First-principles data

r2SCAN predicts that Ba$_4$Sn$_3$O$_{10}$(105) surface [I4/mmm, #139] (terminated by half a layer of Ba$_2$O over O) has an outward relaxation of surface O atoms relative to the slab center of -0.24 Å and an outward relaxation of surface Ba atoms relative to the slab center of -0.29 Å. r2SCAN predicts that the (100) surface of SrMg4Ge2 [P42/mnm] (ending in half a plane of Sr over Mg) has an outward relaxation of surface Sr atoms relative to the slab center of -0.21 Å. r2SCAN+rVV10 gives ordered Hg$_{0.25}$Cd$_{0.75}$Te(114) surface [P$\bar{4}$m2, #115] (terminated by HgCd$_3$Te$_4$ over HgCd$_3$Te$_4$) an outward relaxation of surface Te atoms relative to the slab center of 0.24 Å, an outward relaxation of surface Cd atoms relative to the slab center of -0.60 Å and an outward relaxation of surface Hg atoms relative to the slab center of -0.61 Å. r2SCAN gives CaPt$_4$Au(100) surface [F$\bar{4}$3m, #216] (terminated by half a layer of Ca over 2 Pt) an outward relaxation of surface Ca atoms relative to the slab center of -0.21 Å. r2SCAN gives the (110) surface of BaLa2PtO5 [P4/mbm] (ending in La over half a plane of Ba2O2 and 2 O) (remark: The ionisation energy lies outside the usual range, so it may be wrong) an outward relaxation of surface La atoms relative to the slab center of -0.10 Å. r2SCAN gives Zr$_2$Au$_2$In(201) surface [P4/mbm, #127] (terminated by Au over Zr) an outward relaxation of surface Au atoms relative to the slab center of -0.16 Å. r2SCAN gives V$_2$Al$_5$Ge$_5$(001) surface [Cmcm, #63] (terminated by Al over Ge) an outward relaxation of surface Al atoms relative to the slab center of -0.11 Å. r2SCAN predicts that the (010) surface plane of syngenite (K$_2$Ca(SO$_4$)$_2$·H$_2$O) (terminated by K over 2 O) has an outward relaxation of surface K atoms relative to the slab center of -0.18 Å. r2SCAN predicts that Bi$_2$PdO$_4$(110) surface [P4/ncc, #130] (terminated by half a layer of Bi over 2 O) has an outward relaxation of surface Bi atoms relative to the slab center of -0.52 Å. r2SCAN+U gives the (100) surface of LaMoO4 [Cmcm] (ending in half a plane of LaMoO4 over LaMoO4) an outward relaxation of surface Mo atoms relative to the slab center of -0.25 Å and an outward relaxation of surface La atoms relative to the slab center of -0.14 Å. r2SCAN+U predicts that KMnF$_4$·H$_2$O(10$\bar{1}$) surface [C2/c, #15] (terminated by H over HO) has an outward relaxation of surface H atoms relative to the slab center of -0.06 Å. r2SCAN+rVV10 gives the (133) surface of SeS [Fddd] (ending in SeS over SeS and SeS) an outward relaxation of surface S atoms relative to the slab center of -1.50 Å and an outward relaxation of surface Se atoms relative to the slab center of 0.22 Å. r2SCAN predicts that SrTm$_2$S$_4$(001) surface [Pnma, #62] (terminated by S over S and Sr) has an outward relaxation of surface S atoms relative to the slab center of -0.04 Å. r2SCAN gives Sc$_3$AuGa$_5$(10$\bar{1}$0) surface [P$\bar{6}$2m, #189] (terminated by Sc over Ga) an outward relaxation of surface Sc atoms relative to the slab center of -0.15 Å. r2SCAN gives NiAs-type niobium monosulfide(0001) surface (terminated by half a layer of S over Nb) an outward relaxation of surface S atoms relative to the slab center of -0.12 Å. r2SCAN+rVV10 predicts that the (10$\bar{1}$) surface plane of tin(II) oxalate (SnC$_2$O$_4$) [C2/c, #15] (terminated by O over O and C) has an outward relaxation of surface O atoms relative to the slab center of -0.04 Å. r2SCAN gives Sr$_2$Rh$_3$Ir(01$\bar{1}$2) surface [R$\bar{3}$m, #166] (terminated by half a layer of Rh over Sr) an outward relaxation of surface Rh atoms relative to the slab center of -0.37 Å. r2SCAN gives the (10-10) surface of Y5Ge3O [P63/mcm] (ending in Ge over Y) an outward relaxation of surface Ge atoms relative to the slab center of -0.07 Å. r2SCAN gives the (001) surface plane of rubidium indium pyrophosphate (RbInP$_2$O$_7$) [P2$_1$/c, #14] (terminated by half a layer of O over O) an outward relaxation of surface O atoms relative to the slab center of 0.06 Å. r2SCAN+rVV10 gives HgSnS(100) surface [P2$_1$/m, #11] (terminated by Hg over Sn) an outward relaxation of surface Hg atoms relative to the slab center of -0.07 Å. r2SCAN gives antiperovskite Fe$_3$NiN(111) surface (terminated by half a layer of N over Fe$_3$Ni) an outward relaxation of surface N atoms relative to the slab center of 0.05 Å. r2SCAN predicts that the (101) surface of Ca3AlP3 [Pnma] (ending in Ca (out of CaP) over P (out of CaP) and Ca) has an outward relaxation of surface Ca atoms relative to the slab center of 0.04 Å. r2SCAN gives Ba$_2$BiCoO$_6$(101) surface [I4/mmm, #139] (terminated by half a layer of Co over O) an outward relaxation of surface Co atoms relative to the slab center of -0.64 Å. r2SCAN gives W$_4$Mo$_5$(110) surface [I4/mmm, #139] (terminated by WMo$_2$ over W$_2$Mo) an outward relaxation of surface W atoms relative to the slab center of -0.09 Å and an outward relaxation of surface Mo atoms relative to the slab center of -0.08 Å.